{"compound": "N5Ta4", "space_group": "I4/m, #87", "system": "substitutional indium on the tantalum site (In_Ta), element-rich limits at μi = μi(pure element) or where a vacancy formation energy reaches zero, other compounds neglected", "method": "PBEsol on r2SCAN geometries", "remark": "not checked against measurements", "In impurity formation energy in the Ta-rich limit, referenced to bulk In [eV]": 4.90, "In impurity formation energy in the N-rich limit, referenced to bulk In [eV]": 2.06}
{"compound": "an extra Ni atom in densified amorphous SiO2", "system": "charge +2, Fermi level at mid-gap, mean over cells' lowest sites", "method": "DD-PBE0 on r2SCAN geometries", "remark": "not checked against measurements; the glass is a bond-switching model", "formation energy with μ_Ni set to the energy of an isolated Ni atom [eV]": -1.69}
{"compound": "RuSi", "space_group": "Pm-3m, #221", "system": "substitutional molybdenum on the silicon site (Mo_Si)", "method": "PBEsol on r2SCAN geometries", "remark": "not checked against measurements", "solution energy of Mo relative to bulk Mo and bulk Si [eV]": 2.83}
{"compound": "HfN", "space_group": "Fm-3m, #225", "system": "substitutional tin on the nitrogen site (Sn_N), element-rich limits at μi = μi(pure element) or where a vacancy formation energy reaches zero, other compounds neglected", "method": "optB86b-vdW on r2SCAN geometries", "remark": "not checked against measurements", "Sn impurity formation energy in the Hf-rich limit, referenced to bulk Sn [eV]": 7.31, "Sn impurity formation energy in the N-rich limit, referenced to bulk Sn [eV]": 8.97}
{"compound": "Ta", "space_group": "Im-3m, #229", "system": "one bromine atom captured by a single vacancy, Br neighboring 11 Ta, incl. vacancy formation, μ_Br from HBr with H2 as product", "method": "RPBE on rescaled r2SCAN geometries", "remark": "not checked against measurements", "dissolution energy neglecting zero-point vibrations [eV]": 2.86, "energy of solution corrected for zero-point vibrations using r2SCAN frequencies [eV]": 2.85}
{"compound": "NbN", "space_group": "P-6m2", "system": "Au on Nb's site, rich limits set by the pure elements or spontaneous vacancies, ignoring other compounds", "method": "r2SCAN meta-GGA", "remark": "not checked against measurements", "Au impurity formation energy in the Nb-rich limit, referenced to bulk Au [eV]": 5.69, "Au impurity formation energy in the N-rich limit, referenced to bulk Au [eV]": 3.03}
{"compound": "AlOs", "space_group": "Pm-3m, #221", "system": "substitutional tungsten on the aluminum site (W_Al)", "method": "optB86b-vdW on r2SCAN geometries", "remark": "not checked against measurements", "solution energy of W relative to bulk W and bulk Al [eV]": 0.20}
{"compound": "Mo3Si", "space_group": "Pm-3n", "system": "Br trapped at a vacancy of Mo, Br next to 6 Mo and 3 Si, including the vacancy's formation, Br taken from Br2 gas, removed Mo referred to the pure element", "method": "PBEsol on rescaled r2SCAN geometries", "remark": "not checked against measurements", "dissolution energy neglecting zero-point vibrations [eV]": 4.41, "energy of solution corrected for zero-point vibrations using r2SCAN frequencies [eV]": 4.43}